First-principles data

According to rev-vdW-DF2, the surface reaction cyclo[CCH(O)CHCHCH](ads) → cyclo[CCCH(O)CHCH](ads) + H(ads) on Ru(101̄5) has a C-H distance in the transition state (breaking bond) of 1.60 Å, a magnitude of the transition state's imaginary frequency (rigid slab) of 839 cm-1, a net Bader charge on the adsorbate in the transition state of -1.22 e and a zero-point correction to the forward barrier of -0.16 eV.